Calculated properties

Task: estimate the RPBE + harmonic transition-state theory result for B migration by the interstitial mechanism in Ni (Fm-3m) (ferromagnetic, under 1 bar each of B2H6 and H2, as if the solution stayed dilute and no compound formed) (remark: this method missed its lab check on diffusivities; beyond the dilute limit, so only a formal value).
Answer: log10 permeability in atoms/(m·s) at 100 °C 8.5, log10 permeability in atoms/(m·s) at 400 °C 17.4 and log10 permeability in atoms/(m·s) at 800 °C 21.6